DFT results

crystal & symmetry & theory & remark & effective mass of electrons [mₑ] \\
\hline
ordered YIn$_{1.5}$Ga$_{1.5}$As$_{4}$ & P3m1, #156 & mTASK & - & 0.10 \\
Zn$_{3}$Ta$_{2}$O$_{8}$ & Cmce, #64 & r²SCAN+D3(BJ)-ATM & - & 0.47 \\
Al$_{2}$Se$_{5}$ & I4/m, #87 & r²SCAN+D4 & - & 0.65 \\
LiCu3TiS4 & P-43m & PBEsol & - & 1.47 \\
Fr$_{2}$Na$_{3}$Cl$_{5}$ & C2/m, #12 & HSE06 & - & 0.38 \\
Rb$_{2}$PdTeSe & Imm2, #44 & r2SCAN & - & 0.54 \\
Gd$_{4}$O$_{4}$SeS & C2/m, #12 & PBEsol & - & 1.53 \\
K$_{2}$SnMg$_{2}$Te$_{4}$ & C2/m, #12 & r2SCAN & doubtful & 0.59 \\
ordered Cs$_{0.5}$Rb$_{0.5}$Cl & P4/mmm, #123 & r2SCAN & - & 0.37 \\
MgNi2O3 & C2/m & PBEsol & doubtful & 1.47 \\
GaBPSb & I212121 & r²SCAN+SOC & doubtful: the gap is so narrow that the bands may be inverted & 0.28 \\
TlGaAl$_{3}$As$_{5}$ & Imm2, #44 & r²SCAN+rVV10 & - & 0.08 \\
Pb$_{4}$SnTe$_{5}$ & I4/mmm, #139 & r2SCAN & - & 0.15 \\
LiBeP & P4/nmm, #129 & LDA (VWN) & - & 0.32 \\
LuInV$_{2}$O$_{8}$ & I$\bar{4}$, #82 & PBEsol & doubtful & 1.41 \\
ordered CsK$_{0.5}$Rb$_{0.5}$Se$_{0.25}$S$_{0.75}$ & Fmm2, #42 & r2SCAN & - & 0.36 \\
MgCdSi2Sb2As2 & C2 & mBEEF & - & 0.12 \\
YSi$_{2}$TaSe$_{8}$ & I$\bar{4}$m2, #119 & r2SCAN & - & 0.22 \\
Li$_{2}$CaSi & F$\bar{4}$3m, #216 & r2SCAN & - & 0.36 \\
HgB2C8N8 & P-3m1 & r²SCAN+D3(BJ) & - & 1.34 \\
AlPSiSe & P3m1, #156 & SCAN+rVV10 & - & 0.48 \\
ordered CaSe$_{0.25}$Te$_{0.75}$ & Cmmm, #65 & TASK & doubtful & 0.38 \\
ordered In$_{0.25}$Ga$_{0.75}$Sb$_{0.25}$As$_{0.75}$ & Pm, #6 & r2SCAN & doubtful: the gap is so narrow that the bands may be inverted & 0.02 \\
Li3Lu2ScPt3Si3 & Imm2 & r2SCAN & doubtful & 0.52 \\
ordered SnS$_{0.5}$Se$_{1.5}$ & C2, #5 & r2SCAN & - & 0.29 \\
LiLa2AuO2Te2 & P-4m2 & MS-B86bl & doubtful & 2.74 \\
Al3PAs2 & P3m1 & rSCAN & - & 0.32 \\
ordered Sn$_{1.5}$Ge$_{1.5}$N$_{4}$ & R$\bar{3}$m, #166 & PBEsol & - & 0.13 \\
Ca$_{2}$LaTaO$_{6}$ & R$\bar{3}$, #148 & vdW-DF-C09 & - & 0.73 \\
Ca$_{4}$GeS$_{5}$ & I4, #79 & HISS+SOC & doubtful & 0.42 \\
Rb$_{2}$TaSI$_{5}$ & I4mm, #107 & PBEsol & doubtful & 0.69 \\
CsKO2 & C2/c & SCAN+rVV10 & - & 0.94 \\